PdMoNb (space group P4/nmm) by CHGNet 0.3.0 (machine-learned potential) -> lowest zone-center optical phonon frequency (negative if imaginary) 53.60 1/cm